First-principles data

With DFT-r2SCAN, we obtain for SiB6 (R-3m) a net spin moment of 0.08 μB per atom.
With DFT-r2SCAN, we obtain for half-Heusler ZrNiGe (F-43m) a net spin moment of 0.00 μB per atom.
Calculations on the potassium thulium oxide KTmO<sub>2</sub> (P6<sub>3</sub>/mmc) with DFT-HSE06 (remark: 4f moments left out) yield a net spin moment of 0.00 μB per atom.
With DFT-r2SCAN, we obtain for NbMg<sub>2</sub>O<sub>2</sub>F<sub>3</sub> (Pm) a net spin moment of 0.00 μB per atom.
Calculations on Zn<sub>2</sub>Mg<sub>5</sub>LiRbTe<sub>8</sub> (C2) with DFT-r2SCAN yield a net spin moment of 0.00 μB per atom.
With DFT-r2SCAN, we obtain for AlGe2Si2As (P3m1) a net spin moment of 0.00 μB per atom.
With DFT-r2SCAN, we obtain for AlAg<sub>2</sub>BSe<sub>4</sub> (I-4) a net spin moment of 0.00 μB per atom.
With r2SCAN+rVV10, we obtain for the mercury tungsten selenide HgW<sub>2</sub>Se<sub>4</sub> (P-3m1) a net spin moment of 0.00 μB per atom.
Calculations on the zirconium gold boride Zr<sub>4</sub>Au<sub>2</sub>B (Fd-3m) with DFT-PBEsol yield a net spin moment of 0.00 μB per atom.
With r2SCAN+rVV10, we obtain for the mercury beryllium telluride HgBe<sub>4</sub>Te<sub>5</sub> (I-4m2) a net spin moment of 0.00 μB per atom.
With r2SCAN+rVV10, we obtain for HfGaNI (Cmcm) a net spin moment of 0.00 μB per atom.
Calculations on C<sub>6</sub>H<sub>8</sub>BN<sub>3</sub> (Cc) with r2SCAN+D4 yield a net spin moment of 0.00 μB per atom.